TiMoS4 in P2/m by GFN1-xTB (tight binding) (remark: doubtful: it relaxed to a cell whose proportions differ from the given one's by over 8%) -> frequency of the lowest Γ-point optical mode (negative values denote imaginary frequencies) -54.58 cm^-1
tetragonal perovskite BTO by DFT-PBEsol -> frequency of the lowest Γ-point optical mode (negative values denote imaginary frequencies) -115.5 cm^-1
cubic magnesium peroxide by DFT (LDA) -> frequency of the lowest Γ-point optical mode (negative values denote imaginary frequencies) 219.6 cm^-1, one-third of the trace of the high-frequency dielectric tensor 3.012, directionally averaged long-wavelength refractive index 1.736, birefringence (ne − no) 0.000
Al3As2Sb in I-4m2, (001)-plane biaxial strain: +2% by DFT (r2SCAN) -> frequency of the lowest Γ-point optical mode (negative values denote imaginary frequencies) 80.19 cm^-1, one-third of the trace of the high-frequency dielectric tensor 9.187, directionally averaged long-wavelength refractive index 3.031
AlScTa2O8 in P2 by SevenNet-l3i5+D3(BJ) (machine-learned potential) -> frequency of the lowest Γ-point optical mode (negative values denote imaginary frequencies) 103.6 cm^-1
Pd2Au in Immm, strained +6.75% in shear between [100] and [010] by PET-MAD-S 1.6 (machine-learned potential) -> frequency of the lowest Γ-point optical mode (negative values denote imaginary frequencies) 95.07 cm^-1
Pd6GeSi2 in P-6 by MACE-MPA-0 (machine-learned potential) -> frequency of the lowest Γ-point optical mode (negative values denote imaginary frequencies) 55.75 cm^-1
Sr2HfSnO6 in I4/m by DFT-PBE -> frequency of the lowest Γ-point optical mode (negative values denote imaginary frequencies) -75.99 cm^-1, one-third of the trace of the high-frequency dielectric tensor 4.237, directionally averaged long-wavelength refractive index 2.058, birefringence (ne − no) 0.028